Calculated properties

antipolar orthorhombic (Pbca) HfO2 with Er on 6.25% of the cation sites and compensating vacancies on 1.56% of the O sites, stress-free, one quasi-random Hf30Er2O63 cell
functional: r2SCAN+rVV10
cell volume per cation: 33.28 Å^3

corundum (alumina), interstitial copper atom (Cu_i), charge 0, spin 1/2, about C1 symmetry, nucleus: Cu with 6 O at 2.01 to 2.35 Å and 2 Al at 2.12 to 2.28 Å, part of the defect, 2.12 Å from the atom with the most spin
functional: r2SCAN on HSE06 geometries
remark: transition-metal guests' couplings missed their lab check; this charge is never the stable one
isotropic hyperfine coupling constant a_iso for ⁶³Cu: 2860 MHz
dipolar ⁶³Cu hyperfine coupling A_dip (A∥ = A_iso + 2A_dip): 65.0 MHz

Al2O3 on As-terminated In0.5Ga0.5As(001), As atom (bonded to 1 Ga at 2.49 Å, 1 As at 2.50 Å and 1 In at 2.63 Å; 0.0 Å from the defect's centre; 1.0 Å into the In0.5Ga0.5As from the interface) at an As dangling bond (backed by one As, one Ga and one In) (charge -1; 1.0 Å into the In0.5Ga0.5As from the interface) in a stack
functional: PBEsol ΔSCF on HSE06 geometries
remark: atoms' shifts narrowly missed their lab check; one small model of the interface; the alloy is an ordered stand-in
As 3d BE shift (reference: mean line position inside defect-free In0.5Ga0.5As): -0.24 eV
initial-state part of ΔE_B(As 3d) w.r.t. the mean E_B of interior sites in In0.5Ga0.5As with the defect absent: -0.24 eV
final-state contribution to the As 3d binding-energy shift relative to the mean line inside defect-free In0.5Ga0.5As: 0.00 eV

c-silicon, antimony-carbon pair (Sb_Si–C_i), charge +1, Cs symmetry, local vibrational mode: the highest of 3
functional: RPBE at r2SCAN's lattice
vibrational wavenumber in the harmonic approximation using a cell with 64 sites and a single k point: 992 cm⁻¹